compound & space group & system & method & atomic volume [A^3/atom] \\
\hline
cesium silver bismuth bromide (Cs2AgBiBr6) & Fm-3m & (001) biaxial strain, ε = +0.5% & PET-OMat-S (machine-learned potential) & 38.0 \\
BaSr3O4 & Cmmm & - & DFT (PBEsol) & 17.9 \\
RbMg4Sb3 & P4/mmm & P = 2 GPa & vdW-DF2 & 30.8 \\
AlSc3Ru2 & P4/mmm & - & DFT (PBEsol) & 17.0 \\